Computed values

At the r2SCAN level, O diffusion along the coincidence interface of Cu(111) with Ti(0001) (surface cell ratio 4:3, misorientation 30°, Ti strain ε1 = -0.6%, ε2 = -0.6%) (remark: this method missed its lab check; an idealized interface; the defect probably lies lower away from the interface; a lower state lies just beyond the searched zone) shows an energy of the O interstitial relative to the lowest-energy O configuration there of 0.00 eV.